compound; symmetry; case; theory; calculated band gap [eV]
Ca2AlGaO5; P1; -; DFT (PBEsol); 3.02
tetragonal Si2C(110) surface; No. 141; 5.7 Å film; DFT-LDA; 0.00